Task: estimate the RPBE on rescaled rev-vdW-DF2 geometries result for atomic O on the Al-terminated γ-TiAl(110) surface (indices of the four-atom cell, 1.5 O atoms/nm², most stable site) (remark: the same calculation in rev-vdW-DF2 missed its lab check on pure metals).
Answer: reaction energy for H2O(g) → O(ads) + H2(g) (negative if exothermic) -1.48 eV

Q: What does RPBE-D3//r2SCAN+rVV10 give for BH3 adsorbed on bare monoclinic HfO2(-111) (coverage 0.76 per nm², intact) (remark: not checked against measurements)?
A: The adsorption energy relative to ½ B2H6 is -0.99 eV.